{"formula": "Ca₂MgNBi", "sg": "P4/mmm, no. 123", "xc": "PBEsol", "remark": "doubtful: the cell and its end members may not have kept one structure", "energy of mixing from Ca3NBi and Mg3NBi in the Pm-3m structure [meV/atom]": -5.275}